First-principles data

## FeSc4Br5 (P42/nnm)
r2SCAN+rVV10 results
mean Bader charge on iron atoms: -2.29 e
mean Bader charge on scandium atoms: 1.52 e
mean Bader charge on bromine atoms: -0.75 e

## LiCdPaS4 (Imma)
r2SCAN shifted to the HSE06 gap results
refractive index in the long-wavelength limit: 2.39
high-frequency relative permittivity: 5.72
real part of the complex refractive index at 589 nm: 2.58
birefringence Δn at long wavelengths: 0.173
birefringence (λ = 589 nm): 0.234
direct optical absorption onset E_onset at 1 μm⁻¹: 2.72 eV

## SnGeSiO6 (P312)
r2SCAN shifted to the HSE06 gap results
direct optical absorption onset E_onset at 1 μm⁻¹: 4.36 eV
computed onset energy in excess of the band gap Eg: 0.15 eV
direct optical absorption onset E_onset at 10 μm⁻¹: 6.51 eV
direct absorption coefficient at 589 nm: 0.00 per μm
maximum theoretical PV efficiency for a 0.5-micrometer-thick absorber (direct absorption only): 0.0 %

## SrPtSn2Ge (I4mm), 119Sn nuclear gamma resonance (NGR) spectrum
r2SCAN results
Sn Mössbauer isomer shift with respect to CaSnO3 or SnO2: 2.14 mm/s
quadrupole splitting (QS) at the Sn site: -1.62 mm/s
principal component of the electric field gradient at the tin site: 19.4 ×10²¹ V/m²
ηQ(Sn): 0.20

## RhPt8 (I4/mmm)
r2SCAN results
ratio of absorption cross-section to particle volume for a small sphere suspended in water at wavelengths of 400 to 700 nm: 11 μm²/μm³
ratio of absorption cross-section to particle volume for a small sphere suspended in water at wavelengths of 700 to 1350 nm: 2.2 μm²/μm³

## Mg2FeIrGe2 (Ibam)
r2SCAN results
principal component of the electric field gradient at the germanium site: -7.29 ×10²¹ V/m²
ηQ(Ge): 0.11
magnitude of e²qQ/h at the Ge site: 34.5 MHz
highest ν_NQR(Ge): 5.75 MHz

## Y4MnSn8 (Pmm2), 119Sn nuclear gamma resonance (NGR) spectrum
r2SCAN results
average isomer shift relative to CaSnO3 or SnO2: 2.10 mm/s

## PZT 60/40 (Cm)
HSE06 results
computed energy band gap: 3.86 eV